Computed values

Calculations on monoclinic hafnia (P21/c) (four-coordinate oxygen site) with HSE06 yield a 4th shortest O–Hf interatomic distance of 2.23 Å, a spring constant along the line from oxygen to the 4th closest hafnium atom of 1.0 eV/Å², a NN O–O distance r(O–O) of 2.52 Å, an O–O stretching force constant for the nearest O neighbor of 5.0 eV/Å², an O–O distance to the 2nd nearest O neighbor of 2.55 Å and a longitudinal force constant between O and its 2nd nearest O neighbour of 4.5 eV/Å².